With one-shot HSE06 on r²SCAN+rVV10 orbitals and geometries, we obtain for a free-standing (100) film of 6 cation layers cut from antipolar orthorhombic (Pbca) Hf0.5Zr0.5O2 (indexed on a 10.0 × 5.2 × 5.1 Å cell, Hf and Zr in alternate planes, with 3 H2O taken up on each face per 27 Å² cell) (remark: the same calculation in r2SCAN+rVV10 missed its lab check) a specific surface energy (mean of both faces, relative to the crystal and free H2O at 0 K) of -0.29 J/m^2 and an energy of adsorption on the initially bare film, per H₂O (negative when energetically favoured) of -1.182 eV.
With PBEsol on r²SCAN+rVV10 geometries, we obtain for a substrate-free HfO₂ film 8 cation layers thick, cut parallel to the (111) plane of the monoclinic P21/c crystal (4 × (O → 2 F) per face per cell, cell area 49 Å²) (remark: not checked against measurements) a specific surface energy (mean of both faces, relative to the crystal and free HF and H2O at 0 K) of -0.64 J/m^2, an energy with respect to the bulk monoclinic (P21/c) phase and isolated HF and H₂O molecules at 0 K of -122.0 meV per cation, an E_sub per substitution of 2 F for one O on the pristine slab, using HF and producing H₂O (negative when energetically favoured) of -1.550 eV and a magnitude of the vacuum-level offset between the two faces of 0.00 eV.
Calculations on a substrate-free ZrO₂ film 5 cation layers thick, cut parallel to the (1̄11) plane of the monoclinic P21/c crystal (double-sided H₂O adsorption, 3 per side per 44 Å² cell) with one-shot HSE06 on r²SCAN+rVV10 orbitals and geometries (remark: the same calculation in r2SCAN+rVV10 missed its lab check) yield a specific surface energy (mean of both faces, relative to the crystal and free H2O at 0 K) of -0.06 J/m^2 and an energy of adsorption on the initially bare film, per H₂O (negative when energetically favoured) of -1.022 eV.
Calculations on the 8-cation-layer α-Al₂O₃(0001) slab (corundum, R3̄c) in vacuum (planes indexed in a 4.8 Å × 4.8 Å × 13.0 Å cell, peroxide-type O adatom coverage of 1 per 20 Å² cell on each face) with one-shot HSE06 on r²SCAN+rVV10 orbitals and geometries (remark: not checked against measurements) yield a specific surface energy (mean of both faces, relative to the crystal and free O2 at 0 K) of 2.54 J/m^2, a total energy minus the energies of α-phase bulk (corundum, R3̄c) and isolated O₂ at 0 K of 387.5 meV per cation, an energy to add oxygen from O₂ to the adsorbate-free film as peroxide, per added atom (negative if downhill) of 0.973 eV and a Δ(E_vac − E_VBM) relative to the bare film (bulk VBM, mean of the two faces) of 0.82 eV.
Calculations on a freestanding (100)-oriented brookite (Pbca) TiO₂ film 6 cation layers thick (indices for (a, b, c) = (9.2, 5.4, 5.1) Å, 1 NH₃(ads) per 28 Å² on each side) with HSE06 on r²SCAN+rVV10 geometries (remark: not checked against measurements) yield a specific surface energy (mean of both faces, relative to the crystal and free NH3 at 0 K) of 0.28 J/m^2 and an energy of adsorption on the initially bare film, per NH₃ (negative when energetically favoured) of -1.217 eV.
With r²SCAN+rVV10//rev-vdW-DF2, we obtain for the (001) facet of WSi₂ in I4/mmm (outer planes as cut: Si/W/Si/Si at depths of 0.0/1.3/2.6/3.9 Å, axes: 3.2 × 3.2 × 7.9 Å) (remark: not checked against measurements) a specific surface energy of 2.95 J/m^2.
With RPBE//rev-vdW-DF2, we obtain for the (310) facet of CoSi in P2₁3 (outer planes as cut: Si/Co/Co/Si at depths of 0.0/0.1/0.2/0.3 Å) (remark: not checked against measurements) a specific surface energy of 1.82 J/m^2.
Calculations on a free-standing (11-20) film of 10 cation layers cut from wurtzite (P63mc) ZnO (with 3 HF taken up on each face per 29 Å² cell) with one-shot HSE06 on r²SCAN+rVV10 orbitals and geometries (remark: not checked against measurements) yield a specific surface energy (mean of both faces, relative to the crystal and free HF at 0 K) of -1.08 J/m^2, a formation energy from bulk wurtzite (P63mc) and free HF molecules at 0 K of -195.8 meV per cation and an energy of adsorption on the initially bare film, per HF (negative when energetically favoured) of -1.282 eV.